Computed values

## AgCu$_{2}$AuSn$_{2}$ (010) [Cmcm], 12.6 Å film
r²SCAN results
calculated band-gap energy: 0.00 eV

## CoPdNi$_{2}$ (11$\bar{2}$0) [P$\bar{6}$m2], 5.1 Å film
HSE results
calculated band-gap energy: 0.00 eV